Calculated properties

Mg2LaTe3F (space group P-6m2) / PET-MAD-S 1.6 (machine-learned potential) / lowest zone-center optical phonon frequency (negative if imaginary): 63.06 cm⁻¹
ordered LiCl₀.₂Br₀.₈ (space group I4/mmm) / DFT-PBE / lowest zone-center optical phonon frequency (negative if imaginary): -81.83 cm⁻¹
Cu3Au-type PdCu₃, +2% biaxial strain in the (001) plane / MEAM (force field) / lowest zone-center optical phonon frequency (negative if imaginary): 111.0 cm⁻¹
boron nitride (BN), nanosheet, +3% biaxial strain in its plane / Tersoff (force field) / lowest zone-center optical phonon frequency (negative if imaginary): 896.0 cm⁻¹